DFT results

With DFT (PBEsol), we obtain for monoclinic NiPdAg$_3$ in No. 10 (remark: doubtful) a spin polarization around the Fermi energy of -14.02 %. Calculations on PdIn in Pm-3m (+0.8% uniaxial strain along [110]) with HSE06 hybrid DFT yield a calculated E$_g$ of 0.00 eV. In experiments on unstrained PdIn (B2, Pm-3m), the band gap is 0 eV (a metal, no gap). With DFT-LDA, we obtain for Co5Al3 in Im-3m (remark: doubtful) a V/N of 10.7 Å³ per atom. Calculations on tetragonal Ga$_2$CO in No. 115 with r2SCAN meta-GGA yield a calculated E$_g$ of 1.10 eV. With DFT (PBEsol), we obtain for monoclinic ordered Cs$_{0.5}$K$_{0.5}$LiSnS$_2$ in No. 8 (remark: doubtful: the cell and its end members may not have kept one structure) an energy relative to the composition-weighted average of KLiSnS$_2$ and CsLiSnS$_2$ in their C2/m forms of 9.273 meV/atom. With r2SCAN+SOC, we obtain for orthorhombic TaZrSi in No. 74 an enthalpy of formation of -0.48 eV/atom. Calculations on orthorhombic ordered InP$_{0.25}$As$_{0.75}$ in No. 25 with DFT (PBEsol) yield an enthalpy of formation of -0.20 eV/atom. Calculations on monoclinic RhCoNb$_{10}$ in No. 12 with HSE06 hybrid DFT yield a calculated E$_g$ of 0.00 eV. With HSE06 hybrid DFT, we obtain for trigonal Ba$_3$OS$_2$ in No. 164 (+2.4% strain applied along the [1$\bar{1}$00] axis) a V/N of 28.7 Å³ per atom. Calculations on cubic Ag$_3$AsSe$_4$ in No. 215 with BLYP (remark: doubtful) yield an electronic density of states near the Fermi level (within about 0.2 eV) of 0.727 states/eV per atom. Calculations on tetragonal Zn$_2$PtBaSi in No. 107 with r2SCAN meta-GGA yield a density ρ of 7.919 g/cm³, a ⟨d$_{NN}$⟩ of 2.674 Å, a cell length a of 4.457 Å, a c lattice constant of 10.37 Å and an avg. NN distance at the Pt site (5 neighbors) of 2.608 Å. Calculations on rhombohedral ordered Mg$_{0.5}$Zn$_{0.5}$Se in No. 166 with DFT-LDA yield a softest optical mode frequency at q = 0 (negative if unstable) of 70.91 cm⁻¹. Calculations on tetragonal SnMg$_3$S$_4$ in No. 123 ([100]–[001] shear strain: +3.6%) with DFT (PBEsol) yield an electronic density of states near the Fermi level (within about 0.2 eV) of 0.023 states/eV per atom, a strain energy of 2.682 meV/atom and a shearing stress of 1.237 GPa. Calculations on trigonal GaIn$_2$NSb$_2$ in No. 156 with MACE-MPA-0 (machine-learned potential) yield a Voigt–Reuss–Hill shear modulus of 13.92 GPa, a Hill Young's modulus E$_H$ of 38.41 GPa, a C11 of 70.00 GPa, a C12 of 47.92 GPa, a C13 of 37.67 GPa and a C33 of 91.90 GPa. Calculations on trigonal MnHg$_5$Se$_2$Te$_4$ in No. 156 with r2SCAN meta-GGA (remark: not the ground state) yield a density ρ of 7.265 g/cm³, a ⟨d$_{NN}$⟩ of 2.734 Å, a cell length a of 4.539 Å, a c lattice constant of 22.11 Å and an avg. NN distance at the Mn site (4 neighbors) of 2.744 Å. With WC, we obtain for Ti4TaCo3 in P4/mmm an electronic density of states near the Fermi level (within about 0.2 eV) of 1.043 states/eV per atom.